Computed values

Calculations on an additional C atom in a-W₂N (averaged over supercells, no ZPE correction) with PBEsol on rescaled r2SCAN geometries (remark: not checked against measurements; the glass itself settled at a site, which makes this unsure; for H in metallic glasses such barriers are mostly above the measured ones; a learned potential made the glass) yield an Ea for diffusion of 2.83 eV.
With ωB97M-V//ωB97X-D3(BJ), we obtain for the gas-phase dissociative ionization e⁻ + SiH2(NMe2) → SiH2⁺ + NMe2 + 2 e⁻ (remark: not checked against measurements) a thermodynamic energy threshold E_thr at 0 K of 11.91 eV.
With HSE06 on r2SCAN+rVV10 geometries, we obtain for zinc blende AlN doped with 16.7% Cr on the cation sites (fully relaxed, single Al₄₀Cr₈N₄₈ SQS) (remark: this method missed its lab check) a computed energy gap (counting any defect levels) of 0.98 eV.
With B3LYP-D4/C-PCM, we obtain for the first transition state in the aqueous cleavage of the Si-O bond of Si(OH)-O at a bridgehead of the cage Si(OSiH2O)3SiH (a cluster model of SiO2) by HF2⁻ (3 further explicit waters, etchant at 1 mol/L, associative path; at this point: Si-F forms) a Si(central)–O(leaving) bond length of 1.653 angstrom, an unsigned wavenumber of the imaginary mode of 121 cm-1, a forming Si–F bond distance of 2.122 angstrom and an angle θ between the incipient bond and the bond to the leaving group (LG) of 82 degrees.
With PBEsol, we obtain for LaRh₃Si₂ (P6/mmm, hexagonal) (remark: not checked against measurements; the lattice has imaginary phonons at 295 K in one or more functionals) a G/A (ballistic) across (0001) of 0.723 ×10¹⁵ S/m², a G/A (ballistic) across (10-10) of 0.248 ×10¹⁵ S/m², a G/A (ballistic) across (11-20) of 0.249 ×10¹⁵ S/m², a G/A (ballistic) across (10-11) of 0.612 ×10¹⁵ S/m² and an orientation-averaged ballistic conductance per unit area of 0.452 ×10¹⁵ S/m².
With r2SCAN + T-matrix and Boltzmann transport, we obtain for Zn on B's site in c-BAs (charge -1, no free-carrier scattering, 1e20 defects/cm³) (remark: this method missed its lab check on dopants that give free carriers) a lattice thermal conductivity κL at 200 K of 212 W m-1 K-1, a lattice thermal conductivity κL at 400 K of 133 W m-1 K-1 and a lattice thermal conductivity κL at 600 K of 104 W m-1 K-1.
Calculations on an O atom (bonded to 1 In, 1 Ga and 1 Zn; 3.04 Å from the defect) at an O vacancy holding one H (charge +1; as H on metal; the missing O was bonded to 1 In, 1 Ga and 2 Zn; nearest metals Ga at 1.9 Å, Zn at 2.1 Å, Zn at 2.5 Å, In at 2.6 Å and Ga at 3.5 Å) in non-crystalline InGaZnO₄ formed by cooling at 3 kelvin per picosecond with HSE06 on r2SCAN geometries (remark: such values missed their lab check; a learned potential made the glass) yield a ¹⁷O QCC (C_Q) of 5.74 MHz.
Calculations on perovskite gadolinium scandate with PBEsol yield a static dielectric constant κ (at 0 K) of 25.6.